r2SCAN+rVV10 run on monoclinic C2 Fe1 N2 S2 [No. 12] finished: density = 2.49 g/cm³, energy above competing phases = 365 meV/atom, cohesive energy = 5.05 eV/atom